Relaxed structures from a DFT study of an α-In2Se3-type monolayer of AlInS2Se (S-Al-Se-In-S from the bottom)

They can include metastable forms, forms that only their symmetry keeps from distorting, and reference structures, such as a clean host or a free molecule. Many lattices were held, and may come from another functional.

A free-standing sheet (1 Al, 1 In, 2 S and 1 Se atoms), relaxed in r2SCAN+rVV10:
5
Lattice="3.2755 -1.8911 0 3.2755 1.8911 0 0 0 21" pbc="T T F"
S 5.241 0 7.652
Al 0.873 0 8.64
Se 3.057 0 10.364
In 5.241 0 12.304
S 0.873 0 13.54

A free-standing sheet (1 Al, 1 In, 2 S and 1 Se atoms), relaxed in r2SCAN+rVV10:
5
Lattice="3.2755 -1.8911 0 3.2755 1.8911 0 0 0 21" pbc="T T F"
S 3.275 -1.891 7.391
Al 2.184 0.001 8.301
Se 2.184 -0.001 10.588
In 4.368 0 12.378
S 0 0 13.622

A free-standing sheet (1 Al, 1 In, 2 S and 1 Se atoms), relaxed in r2SCAN+rVV10:
5
Lattice="3.2755 -1.8911 0 3.2755 1.8911 0 0 0 21" pbc="T T F"
S 4.803 0.751 7.355
Al 3.71 -1.141 8.384
Se 2.619 0.752 9.944
In 2.623 0.764 12.454
S 4.806 0.764 13.658

A free-standing sheet (1 Al, 1 In, 2 S and 1 Se atoms), relaxed in r2SCAN+rVV10:
5
Lattice="3.2755 -1.8911 0 3.2755 1.8911 0 0 0 21" pbc="T T F"
S 5.435 0 7.583
Al 1.077 0 8.546
Se 2.632 0 10.415
In 5.272 0 12.358
S 0.868 0 13.598

A free-standing sheet (1 Al, 1 In, 2 S and 1 Se atoms), relaxed in r2SCAN+rVV10 with the lattice free:
5
Lattice="3.1939 -1.844 0 3.1939 1.844 0 0 0 21" pbc="T T F"
S 5.11 0 7.599
Al 0.852 0 8.625
Se 2.981 0 10.358
In 5.11 0 12.316
S 0.852 0 13.602

A free-standing sheet (1 Al, 1 In, 2 S and 1 Se atoms), relaxed in r2SCAN+rVV10 with the lattice free:
5
Lattice="3.2197 -1.9348 0 3.1483 1.8091 0 0 0 21" pbc="T T F"
S 5.141 -0.188 7.578
Al 0.935 -0.181 8.591
Se 2.762 0.207 10.377
In 5.127 -0.084 12.341
S 0.895 -0.048 13.613

A free-standing sheet (1 Al, 1 In, 2 S and 1 Se atoms), relaxed in r2SCAN+rVV10 with the lattice free:
5
Lattice="3.2757 -1.8913 0 3.2757 1.8911 0 0 0 21" pbc="T T F"
S 3.276 -1.891 7.434
Al 2.184 0.001 8.344
Se 2.184 0 10.633
In 4.368 -0.001 12.423
S 3.276 1.891 13.666

A free-standing sheet (1 Al, 1 In, 2 S and 1 Se atoms), relaxed in r2SCAN+rVV10 with the lattice free:
5
Lattice="3.2011 -1.8608 0 3.2011 1.8608 0 0 0 21" pbc="T T F"
S 5.194 0 7.575
Al 0.936 0 8.581
Se 2.658 0 10.374
In 5.22 0 12.347
S 0.93 0 13.623

A free-standing sheet (1 Al, 1 In, 2 S and 1 Se atoms), relaxed in r2SCAN+rVV10 with the lattice free:
5
Lattice="3.2765 -1.8917 0 3.2765 1.8917 0 0 0 21" pbc="T T F"
S 2.621 0 7.388
Al 4.806 0 8.294
Se 4.806 0 10.581
In 2.621 0 12.372
S 0.437 0 13.614

A free-standing sheet (1 Al, 1 In, 2 S and 1 Se atoms), relaxed in r2SCAN+rVV10 with the lattice free:
5
Lattice="3.2263 -1.8627 0 3.2263 1.8627 0 0 0 21" pbc="T T F"
S 4.732 0.745 7.518
Al 3.656 -1.118 8.566
Se 2.581 0.745 10.138
In 2.581 0.745 12.645
S 4.732 0.745 13.883

A free-standing sheet (1 Al, 1 In, 2 S and 1 Se atoms), relaxed in r2SCAN+rVV10 while held at one point of the path of reversal:
5
Lattice="3.2755 -1.8911 0 3.2755 1.8911 0 0 0 21" pbc="T T F"
S 5.241 0 7.654
Al 0.873 0 8.636
Se 3.057 0 10.37
In 5.241 0 12.3
S 0.873 0 13.54

A free-standing sheet (1 Al, 1 In, 2 S and 1 Se atoms), relaxed in r2SCAN+rVV10 while held at one point of the path of reversal:
5
Lattice="3.2755 -1.8911 0 3.2755 1.8911 0 0 0 21" pbc="T T F"
S 5.316 0.028 7.515
Al 0.962 0.033 8.49
Se 2.666 0 10.29
In 5.373 -0.028 12.26
S 0.968 -0.032 13.499

A free-standing sheet (1 Al, 1 In, 2 S and 1 Se atoms), relaxed in r2SCAN+rVV10 while held at one point of the path of reversal:
5
Lattice="3.2755 -1.8911 0 3.2755 1.8911 0 0 0 21" pbc="T T F"
S 5.199 -0.183 7.497
Al 0.838 -0.199 8.462
Se 3.25 0.369 10.32
In 5.176 -0.01 12.266
S 0.822 0.023 13.506

A free-standing sheet (1 Al, 1 In, 2 S and 1 Se atoms), relaxed in r2SCAN:
5
Lattice="3.2882 -1.8984 0 3.2882 1.8984 0 0 0 21" pbc="T T F"
S 5.261 0 7.655
Al 0.877 0 8.637
Se 3.069 0 10.363
In 5.261 0 12.308
S 0.877 0 13.537

A free-standing sheet (1 Al, 1 In, 2 S and 1 Se atoms), relaxed in r2SCAN:
5
Lattice="3.2882 -1.8984 0 3.2882 1.8984 0 0 0 21" pbc="T T F"
S 4.823 0.759 7.359
Al 3.726 -1.14 8.384
Se 2.63 0.759 9.944
In 2.631 0.76 12.458
S 4.823 0.76 13.653

A free-standing sheet (1 Al, 1 In, 2 S and 1 Se atoms), relaxed in r2SCAN:
5
Lattice="3.2882 -1.8984 0 3.2882 1.8984 0 0 0 21" pbc="T T F"
S 0.001 0 7.439
Al 2.193 0 8.343
Se 2.192 0 10.633
In 4.384 0 12.424
S 0 0 13.661

A free-standing sheet (1 Al, 1 In, 2 S and 1 Se atoms), relaxed in r2SCAN:
5
Lattice="3.2882 -1.8984 0 3.2882 1.8984 0 0 0 21" pbc="T T F"
S 2.631 0 7.392
Al 4.823 0 8.293
Se 4.823 0 10.581
In 2.631 0 12.374
S 0.438 0 13.61

A free-standing sheet (1 Al, 1 In, 2 S and 1 Se atoms), relaxed in r2SCAN with the lattice free:
5
Lattice="3.2044 -1.8501 0 3.2044 1.8501 0 0 0 21" pbc="T T F"
S 5.127 0 7.601
Al 0.855 0 8.623
Se 2.991 0 10.357
In 5.127 0 12.32
S 0.855 0 13.6

A free-standing sheet (1 Al, 1 In, 2 S and 1 Se atoms), relaxed in r2SCAN with the lattice free:
5
Lattice="3.2396 -1.9426 0 3.1638 1.8097 0 0 0 21" pbc="T T F"
S 5.168 -0.194 7.576
Al 0.934 -0.187 8.585
Se 2.726 0.188 10.375
In 5.19 -0.076 12.349
S 0.922 -0.04 13.615

A free-standing sheet (1 Al, 1 In, 2 S and 1 Se atoms), relaxed in r2SCAN with the lattice free:
5
Lattice="3.288 -1.8985 0 3.288 1.8983 0 0 0 21" pbc="T T F"
S 0.001 0.001 7.439
Al 2.193 0.001 8.343
Se 2.192 0 10.633
In 4.384 -0.001 12.424
S 3.288 1.898 13.661

A free-standing sheet (1 Al, 1 In, 2 S and 1 Se atoms), relaxed in r2SCAN with the lattice free:
5
Lattice="3.2151 -1.8699 0 3.2151 1.8699 0 0 0 21" pbc="T T F"
S 5.244 0 7.571
Al 0.969 0 8.566
Se 2.638 0 10.382
In 5.232 0 12.356
S 0.921 0 13.625

A free-standing sheet (1 Al, 1 In, 2 S and 1 Se atoms), relaxed in r2SCAN with the lattice free:
5
Lattice="3.2889 -1.8989 0 3.2889 1.8989 0 0 0 21" pbc="T T F"
S 2.631 0 7.393
Al 4.824 0 8.293
Se 4.824 0 10.582
In 2.631 0 12.374
S 0.439 0 13.609

A free-standing sheet (1 Al, 1 In, 2 S and 1 Se atoms), relaxed in r2SCAN with the lattice free:
5
Lattice="3.2395 -1.8703 0 3.2395 1.8703 0 0 0 21" pbc="T T F"
S 4.751 0.748 7.522
Al 3.671 -1.122 8.565
Se 2.592 0.748 10.137
In 2.592 0.748 12.648
S 4.751 0.748 13.877

A free-standing sheet (1 Al, 1 In, 2 S and 1 Se atoms), relaxed in r2SCAN while held at one point of the path of reversal:
5
Lattice="3.2882 -1.8984 0 3.2882 1.8984 0 0 0 21" pbc="T T F"
S 5.261 0 7.657
Al 0.877 0 8.632
Se 3.069 0 10.371
In 5.261 0 12.303
S 0.877 0 13.537

A free-standing sheet (1 Al, 1 In, 2 S and 1 Se atoms), relaxed in r2SCAN while held at one point of the path of reversal:
5
Lattice="3.2882 -1.8984 0 3.2882 1.8984 0 0 0 21" pbc="T T F"
S 5.348 0.04 7.512
Al 0.978 0.046 8.478
Se 2.651 -0.001 10.294
In 5.397 -0.04 12.27
S 0.972 -0.046 13.503

A free-standing sheet (1 Al, 1 In, 2 S and 1 Se atoms), relaxed in PBEsol with the lattice free:
5
Lattice="3.2676 -1.8866 0 3.2676 1.8866 0 0 0 21" pbc="T T F"
S 0 0 7.483
Al 2.178 0 8.415
Se 2.178 0 10.716
In 4.357 0 12.488
S 0 0 13.738

A free-standing sheet (1 Al, 1 In, 2 S and 1 Se atoms), relaxed in PBEsol:
5
Lattice="3.2676 -1.8866 0 3.2676 1.8866 0 0 0 21" pbc="T T F"
S 5.228 0 7.657
Al 0.871 0 8.659
Se 3.05 0 10.358
In 5.228 0 12.292
S 0.871 0 13.534

A free-standing sheet (1 Al, 1 In, 2 S and 1 Se atoms), relaxed in PBEsol:
5
Lattice="3.2676 -1.8866 0 3.2676 1.8866 0 0 0 21" pbc="T T F"
S 3.267 -1.886 7.379
Al 2.179 0.001 8.311
Se 2.179 -0.001 10.612
In 4.357 -0.001 12.383
S 3.267 1.886 13.633

A free-standing sheet (1 Al, 1 In, 2 S and 1 Se atoms), relaxed in PBEsol:
5
Lattice="3.2676 -1.8866 0 3.2676 1.8866 0 0 0 21" pbc="T T F"
S 4.792 0.751 7.353
Al 3.702 -1.137 8.398
Se 2.613 0.751 9.931
In 2.615 0.761 12.448
S 4.794 0.76 13.659

A free-standing sheet (1 Al, 1 In, 2 S and 1 Se atoms), relaxed in PBEsol:
5
Lattice="3.2676 -1.8866 0 3.2676 1.8866 0 0 0 21" pbc="T T F"
S 5.268 0 7.622
Al 0.916 0 8.616
Se 2.716 0 10.365
In 5.369 0 12.327
S 0.979 0 13.57

A free-standing sheet (1 Al, 1 In, 2 S and 1 Se atoms), relaxed in PBEsol:
5
Lattice="3.2676 -1.8866 0 3.2676 1.8866 0 0 0 21" pbc="T T F"
S 2.614 0 7.377
Al 4.793 0 8.304
Se 4.793 0 10.604
In 2.614 0 12.377
S 0.436 0 13.625

A free-standing sheet (1 Al, 1 In, 2 S and 1 Se atoms), relaxed in PBEsol with the lattice free:
5
Lattice="3.1849 -1.8388 0 3.1849 1.8388 0 0 0 21" pbc="T T F"
S 5.096 0 7.598
Al 0.849 0 8.641
Se 2.973 0 10.354
In 5.096 0 12.307
S 0.849 0 13.6

A free-standing sheet (1 Al, 1 In, 2 S and 1 Se atoms), relaxed in PBEsol with the lattice free:
5
Lattice="3.2081 -1.9027 0 3.1561 1.8114 0 0 0 21" pbc="T T F"
S 5.113 -0.121 7.581
Al 0.892 -0.114 8.614
Se 2.758 0.15 10.364
In 5.164 -0.075 12.329
S 0.923 -0.053 13.612

A free-standing sheet (1 Al, 1 In, 2 S and 1 Se atoms), relaxed in PBEsol with the lattice free:
5
Lattice="3.1528 -1.8135 0 3.207 1.9027 0 0 0 21" pbc="T T F"
S 5.112 0.119 7.582
Al 0.895 0.114 8.615
Se 2.771 -0.161 10.364
In 5.148 0.079 12.328
S 0.914 0.058 13.611

A free-standing sheet (1 Al, 1 In, 2 S and 1 Se atoms), relaxed in PBEsol with the lattice free:
5
Lattice="3.1937 -1.8473 0 3.1937 1.8473 0 0 0 21" pbc="T T F"
S 5.122 0 7.583
Al 0.868 0 8.616
Se 2.707 0 10.354
In 5.244 0 12.331
S 0.964 0 13.617

A free-standing sheet (1 Al, 1 In, 2 S and 1 Se atoms), relaxed in PBEsol with the lattice free:
5
Lattice="3.2693 -1.8875 0 3.2693 1.8875 0 0 0 21" pbc="T T F"
S 2.615 0 7.378
Al 4.795 0 8.304
Se 4.795 0 10.604
In 2.615 0 12.377
S 0.436 0 13.624

A free-standing sheet (1 Al, 1 In, 2 S and 1 Se atoms), relaxed in PBEsol with the lattice free:
5
Lattice="3.2185 -1.8582 0 3.2185 1.8582 0 0 0 21" pbc="T T F"
S 4.72 0.743 7.508
Al 3.648 -1.115 8.572
Se 2.575 0.743 10.12
In 2.575 0.743 12.633
S 4.72 0.743 13.879

A free-standing sheet (1 Al, 1 In, 2 S and 1 Se atoms), relaxed in PBEsol while held at one point of the path of reversal:
5
Lattice="3.2676 -1.8866 0 3.2676 1.8866 0 0 0 21" pbc="T T F"
S 5.228 0 7.659
Al 0.871 0 8.644
Se 3.05 0 10.384
In 5.228 0 12.279
S 0.871 0 13.534

A free-standing sheet (1 Al, 1 In, 2 S and 1 Se atoms), relaxed in PBEsol while held at one point of the path of reversal:
5
Lattice="3.2676 -1.8866 0 3.2676 1.8866 0 0 0 21" pbc="T T F"
S 5.28 -0.004 7.533
Al 0.928 -0.004 8.526
Se 2.718 -0.002 10.28
In 5.356 0.004 12.239
S 0.967 0.006 13.482

A free-standing sheet (1 Al, 1 In, 2 S and 1 Se atoms), relaxed in PBEsol while held at one point of the path of reversal:
5
Lattice="3.2676 -1.8866 0 3.2676 1.8866 0 0 0 21" pbc="T T F"
S 5.25 -0.057 7.532
Al 0.899 -0.068 8.527
Se 3.201 0.292 10.275
In 5.122 -0.098 12.238
S 0.777 -0.069 13.481

A free-standing sheet (1 Al, 1 In, 2 S and 1 Se atoms), relaxed in LDA with the lattice free:
5
Lattice="3.2426 -1.8721 0 3.2426 1.8721 0 0 0 21" pbc="T T F"
S 0 0 7.503
Al 2.162 0 8.428
Se 2.162 0 10.716
In 4.323 0 12.474
S 0 0 13.718

A free-standing sheet (1 Al, 1 In, 2 S and 1 Se atoms), relaxed in LDA:
5
Lattice="3.2426 -1.8721 0 3.2426 1.8721 0 0 0 21" pbc="T T F"
S 5.188 0 7.676
Al 0.865 0 8.671
Se 3.026 0 10.362
In 5.188 0 12.278
S 0.865 0 13.514

A free-standing sheet (1 Al, 1 In, 2 S and 1 Se atoms), relaxed in LDA:
5
Lattice="3.2426 -1.8721 0 3.2426 1.8721 0 0 0 21" pbc="T T F"
S 3.242 -1.871 7.398
Al 2.161 0.001 8.324
Se 2.162 -0.001 10.612
In 4.324 -0.001 12.369
S 0 0 13.614

A free-standing sheet (1 Al, 1 In, 2 S and 1 Se atoms), relaxed in LDA:
5
Lattice="3.2426 -1.8721 0 3.2426 1.8721 0 0 0 21" pbc="T T F"
S 4.756 0.746 7.373
Al 3.674 -1.127 8.411
Se 2.594 0.746 9.936
In 2.595 0.754 12.435
S 4.756 0.753 13.639

A free-standing sheet (1 Al, 1 In, 2 S and 1 Se atoms), relaxed in LDA:
5
Lattice="3.2426 -1.8721 0 3.2426 1.8721 0 0 0 21" pbc="T T F"
S 5.228 0 7.643
Al 0.91 0 8.63
Se 2.704 0 10.368
In 5.323 0 12.311
S 0.968 0 13.548

A free-standing sheet (1 Al, 1 In, 2 S and 1 Se atoms), relaxed in LDA:
5
Lattice="3.2426 -1.8721 0 3.2426 1.8721 0 0 0 21" pbc="T T F"
S 2.594 0 7.397
Al 4.756 0 8.317
Se 4.756 0 10.604
In 2.594 0 12.363
S 0.432 0 13.606

A free-standing sheet (1 Al, 1 In, 2 S and 1 Se atoms), relaxed in LDA with the lattice free:
5
Lattice="3.1628 -1.8261 0 3.1628 1.8261 0 0 0 21" pbc="T T F"
S 5.061 0 7.618
Al 0.843 0 8.654
Se 2.952 0 10.357
In 5.061 0 12.292
S 0.843 0 13.579

A free-standing sheet (1 Al, 1 In, 2 S and 1 Se atoms), relaxed in LDA with the lattice free:
5
Lattice="3.1825 -1.8916 0 3.1302 1.7997 0 0 0 21" pbc="T T F"
S 5.077 -0.124 7.602
Al 0.892 -0.116 8.628
Se 2.759 0.159 10.369
In 5.102 -0.078 12.312
S 0.901 -0.055 13.588

A free-standing sheet (1 Al, 1 In, 2 S and 1 Se atoms), relaxed in LDA with the lattice free:
5
Lattice="3.1278 -1.8019 0 3.1816 1.8908 0 0 0 21" pbc="T T F"
S 5.075 0.122 7.603
Al 0.894 0.115 8.629
Se 2.77 -0.168 10.369
In 5.09 0.08 12.312
S 0.894 0.058 13.588

A free-standing sheet (1 Al, 1 In, 2 S and 1 Se atoms), relaxed in LDA with the lattice free:
5
Lattice="3.1699 -1.8347 0 3.1699 1.8347 0 0 0 21" pbc="T T F"
S 5.086 0 7.604
Al 0.864 0 8.63
Se 2.695 0 10.358
In 5.197 0 12.315
S 0.951 0 13.594

A free-standing sheet (1 Al, 1 In, 2 S and 1 Se atoms), relaxed in LDA with the lattice free:
5
Lattice="3.2445 -1.8732 0 3.2445 1.8732 0 0 0 21" pbc="T T F"
S 2.596 0 7.399
Al 4.759 0 8.317
Se 4.759 0 10.604
In 2.596 0 12.362
S 0.433 0 13.604

A free-standing sheet (1 Al, 1 In, 2 S and 1 Se atoms), relaxed in LDA with the lattice free:
5
Lattice="3.1934 -1.8437 0 3.1934 1.8437 0 0 0 21" pbc="T T F"
S 4.684 0.737 7.526
Al 3.619 -1.106 8.585
Se 2.555 0.737 10.124
In 2.555 0.737 12.619
S 4.684 0.737 13.859

A free-standing sheet (1 Al, 1 In, 2 S and 1 Se atoms), relaxed in LDA while held at one point of the path of reversal:
5
Lattice="3.2426 -1.8721 0 3.2426 1.8721 0 0 0 21" pbc="T T F"
S 5.188 0 7.678
Al 0.865 0 8.657
Se 3.026 0 10.384
In 5.188 0 12.266
S 0.865 0 13.514

A free-standing sheet (1 Al, 1 In, 2 S and 1 Se atoms), relaxed in LDA while held at one point of the path of reversal:
5
Lattice="3.2426 -1.8721 0 3.2426 1.8721 0 0 0 21" pbc="T T F"
S 5.238 -0.003 7.554
Al 0.92 -0.003 8.541
Se 2.706 -0.001 10.283
In 5.311 0.003 12.223
S 0.957 0.004 13.46

A free-standing sheet (1 Al, 1 In, 2 S and 1 Se atoms), relaxed in LDA while held at one point of the path of reversal:
5
Lattice="3.2426 -1.8721 0 3.2426 1.8721 0 0 0 21" pbc="T T F"
S 5.208 -0.057 7.554
Al 0.891 -0.068 8.542
Se 3.17 0.283 10.278
In 5.087 -0.093 12.222
S 0.776 -0.065 13.459

A free-standing sheet (4 Al, 4 In, 8 S and 4 Se atoms), loosely relaxed in r2SCAN+rVV10:
20
Lattice="6.551 -3.7822 0 6.551 3.7822 0 0 0 21" pbc="T T F"
S 3.375 -1.309 7.123
S 6.526 -3.241 7.324
S 9.871 -1.308 7.329
S 6.526 0.624 7.325
Al 2.109 0.54 7.842
Al 8.659 0.625 7.842
Al 5.658 -1.309 7.969
Al 10.244 -1.308 9.572
Se 2.629 0.462 10.199
Se 9.179 0.703 10.199
Se 5.809 -1.308 10.559
Se 5.768 2.473 10.677
In 7.21 -3.113 12.1
In 7.209 0.496 12.1
In 4.069 -1.309 12.591
In 4.284 2.473 12.946
S 8.288 2.474 13.319
S 8.44 -1.309 13.421
S 5.294 0.453 13.877
S 11.844 0.711 13.876

A free-standing sheet (1 Al, 1 In, 2 S and 1 Se atoms), loosely relaxed in r2SCAN+rVV10:
5
Lattice="3.2755 -1.8911 0 3.2755 1.8911 0 0 0 21" pbc="T T F"
S 2.644 -0.003 7.393
Al 4.828 -0.004 8.298
Se 4.832 0.006 10.584
In 2.646 0.005 12.376
S 0.462 0.006 13.618
